Calculated properties

## PtNiAl2 in I-4m2, neutral Pt vacancy, 36-atom cell
HSE06 results
DOS near EF (about ±0.4 eV): 0.201 states/eV per atom

## Ti4Co3IrGe4 in Pm
r2SCAN results
mean bond length at the Ir site for 12-fold coordination: 2.715 Å
mean bond length at the Co site for 12-fold coordination: 2.672 Å

## SrMg4 (110) surface in I4/m, 15.2 Å film
r2SCAN results
average nearest-neighbor distance ⟨dNN⟩: 3.087 Å
geometric slab thickness excluding atomic radii: 13.69 Å
min. internuclear distance: 2.907 Å

## CuIn2Te4 in P-42m
HSE06 results
calculated bandgap: 0.00 eV